Calculated properties

- As2 Cu1 Sb1 (I$\bar{4}$2d): r2SCAN+rVV10 mean vibrational wavenumber of the Cu sublattice 149 cm⁻¹, mean vibrational wavenumber of the Sb sublattice 130 cm⁻¹, mean vibrational wavenumber of the As sublattice 162 cm⁻¹
- Cu1 Hf5 Sb3 (P6$_3$/mcm): DFT-r2SCAN mean vibrational wavenumber of the Hf sublattice 115 cm⁻¹, mean vibrational wavenumber of the Cu sublattice 157 cm⁻¹, mean vibrational wavenumber of the Sb sublattice 145 cm⁻¹
- Ag4 Hf1 Te4 (I$\bar{4}$2m): r2SCAN+rVV10 mean vibrational wavenumber of the Ag sublattice 84 cm⁻¹, mean vibrational wavenumber of the Hf sublattice 123 cm⁻¹, mean vibrational wavenumber of the Te sublattice 113 cm⁻¹
- Mg7NiSi4O16 (P-1): r2SCAN+U mean vibrational wavenumber of the Mg sublattice 324 cm⁻¹, mean vibrational wavenumber of the Ni sublattice 227 cm⁻¹, mean vibrational wavenumber of the Si sublattice 594 cm⁻¹, mean vibrational wavenumber of the O sublattice 508 cm⁻¹
- As1 In4 Sb3 (P$\bar{4}$3m): r2SCAN+rVV10 mean vibrational wavenumber of the In sublattice 115 cm⁻¹, mean vibrational wavenumber of the Sb sublattice 124 cm⁻¹, mean vibrational wavenumber of the As sublattice 161 cm⁻¹
- Ag3 Cr1 F7 (Cm): r2SCAN+U average phonon frequency 224 cm⁻¹, T$_D$ derived from the average phonon frequency 430 K, width of the widest forbidden frequency range between phonon bands 31 cm⁻¹, ZPVE 41.6 meV per atom, c$_V$(298 K) 0.476 J/g·K
- K2NbCl6 (P4/mnc): r2SCAN+rVV10 mean vibrational wavenumber of the K sublattice 85 cm⁻¹, mean vibrational wavenumber of the Nb sublattice 181 cm⁻¹, mean vibrational wavenumber of the Cl sublattice 163 cm⁻¹
- C4H14MnN8O6 (P-1): r2SCAN+rVV10 mean vibrational wavenumber of the Mn sublattice 177 cm⁻¹, mean vibrational wavenumber of the C sublattice 906 cm⁻¹, mean vibrational wavenumber of the O sublattice 391 cm⁻¹, mean vibrational wavenumber of the N sublattice 706 cm⁻¹, mean vibrational wavenumber of the H sublattice 1675 cm⁻¹
- Ge1 In1 Se3 (P$\bar{3}$1m): r2SCAN+rVV10 mean vibrational wavenumber of the In sublattice 106 cm⁻¹, mean vibrational wavenumber of the Ge sublattice 209 cm⁻¹, mean vibrational wavenumber of the Se sublattice 142 cm⁻¹
- K3TaS4 (Pnma): r2SCAN+rVV10 mean vibrational wavenumber of the K sublattice 107 cm⁻¹, mean vibrational wavenumber of the Ta sublattice 150 cm⁻¹, mean vibrational wavenumber of the S sublattice 219 cm⁻¹
- YAuSe2 (Pmn21): r2SCAN+rVV10 mean vibrational wavenumber of the Y sublattice 121 cm⁻¹, mean vibrational wavenumber of the Au sublattice 61 cm⁻¹, mean vibrational wavenumber of the Se sublattice 148 cm⁻¹
- P1 Sb1 Zr2 (P6$_3$/mmc): DFT-r2SCAN mean vibrational wavenumber of the Zr sublattice 166 cm⁻¹, mean vibrational wavenumber of the Sb sublattice 137 cm⁻¹, mean vibrational wavenumber of the P sublattice 333 cm⁻¹
- Ta2V3Si (P63/mmc): DFT-r2SCAN mean vibrational wavenumber of the Ta sublattice 122 cm⁻¹, mean vibrational wavenumber of the V sublattice 235 cm⁻¹, mean vibrational wavenumber of the Si sublattice 297 cm⁻¹
- Au2 Ba1 Ge1 S1 Se3 (P1): r2SCAN+rVV10 mean vibrational wavenumber of the Ba sublattice 67 cm⁻¹, mean vibrational wavenumber of the Au sublattice 74 cm⁻¹, mean vibrational wavenumber of the Ge sublattice 201 cm⁻¹, mean vibrational wavenumber of the Se sublattice 149 cm⁻¹, mean vibrational wavenumber of the S sublattice 245 cm⁻¹
- ZnP (P-1): DFT-r2SCAN mean vibrational wavenumber of the Zn sublattice 136 cm⁻¹, mean vibrational wavenumber of the P sublattice 285 cm⁻¹
- Li2 O3 Ta1 (Immm): DFT-r2SCAN average phonon frequency 369 cm⁻¹, T$_D$ derived from the average phonon frequency 709 K, width of the widest forbidden frequency range between phonon bands 0 cm⁻¹, ZPVE 68.7 meV per atom, c$_V$(298 K) 0.467 J/g·K